α-Al2O3 (R-3c), interstitial Ru, charge +3, spin 1/2, about C1 symmetry; PBEsol on HSE06 geometries; net spin on all the Al atoms: 0.02 electrons; net spin on all the O atoms: 0.25 electrons; net spin on all the Ru atoms: 0.73 electrons